Calculated properties

## Ca2CrO3 [Immm]
DFT-r2SCAN results
total magnetic moment per atom: 0.0 μB per atom

## ordered FrI0.25Br0.75 [Im-3m, no. 229]
r²SCAN+rVV10 results
total magnetic moment per atom: 0.0 μB per atom

## delafossite AgInO2 [R-3m]
DFT-HSE06 results
total magnetic moment per atom: 0.0 μB per atom

## LiEu2CuGe2 [Imm2, no. 44]
DFT-PBE results
total magnetic moment per atom: 0.0 μB per atom

## Ag2HfSe3 [C2/m, no. 12]
r²SCAN+rVV10 results
total magnetic moment per atom: 0.0 μB per atom

## Li3Mn2SnP [P4mm, no. 99]
DFT-r2SCAN results
total magnetic moment per atom: 0.0 μB per atom

## CaPb2TeO6 [P2_1/c, no. 14]
DFT-PBE results
total magnetic moment per atom: 0.0 μB per atom

## K2CaZnF6 [Fm-3m, no. 225]
DFT-r2SCAN results
total magnetic moment per atom: 0.0 μB per atom

## K2SrTe2 [P-3m1, no. 164]
r²SCAN+rVV10 results
total magnetic moment per atom: 0.0 μB per atom

## CaZn(CO3)2 [I-42d]
DFT-r2SCAN results
total magnetic moment per atom: 0.0 μB per atom

## Ag2PdCl5 [P-1, no. 2]
DFT-r2SCAN results
total magnetic moment per atom: 0.0 μB per atom

## La8PbC [P-31m]
DFT-r2SCAN results
total magnetic moment per atom: 0.0 μB per atom

## Li2BaTe2 [I4/mmm]
DFT-PBE results
total magnetic moment per atom: 0.0 μB per atom

## Rb3P7 [R3c, no. 161]
DFT-HSE06 results
total magnetic moment per atom: 0.0 μB per atom

## Sr5CuF12 [C2/m, no. 12]
DFT-r2SCAN results
remark: the magnetic order is undecided
total magnetic moment per atom: 0.1 μB per atom

## K3Cr4F12 [Pm, no. 6]
r²SCAN+U results
total magnetic moment per atom: 0.8 μB per atom

## Na2MnSiO4 [Pc, no. 7]
r²SCAN+U results
total magnetic moment per atom: 0.0 μB per atom

## ThMnCuGe2 [P4/nmm, no. 129]
DFT-r2SCAN results
total magnetic moment per atom: 0.0 μB per atom

## antiperovskite Ca3GeN
r²SCAN+rVV10 results
total magnetic moment per atom: 0.1 μB per atom

## Ca2MgSi2O7 [P21/c]
DFT-HSE06 results
total magnetic moment per atom: 0.0 μB per atom

## Ruddlesden-Popper K3Co2F7
DFT-r2SCAN results
total magnetic moment per atom: 0.0 μB per atom

## Tl2GaAlSe4 [P-4m2, no. 115]
r²SCAN+rVV10 results
total magnetic moment per atom: 0.0 μB per atom

## Li7N2Cl [R3m, no. 160]
DFT-r2SCAN results
total magnetic moment per atom: 0.0 μB per atom

## Ba3Cu2Ag4Ge6 [I4/mmm]
DFT-r2SCAN results
total magnetic moment per atom: 0.0 μB per atom